First-principles data

crystal, symmetry, case, functional, result
CdCo3Al2, P4/mmm, -, DFT (LDA), DOS near EF (about ±0.2 eV) 0.568 states/eV per atom
TiIrCoIn, F-43m, on the lattice of ScIrCoIn, DFT-PBEsol, frequency of the lowest Γ-point optical mode (negative values denote imaginary frequencies) 142.2 cm-1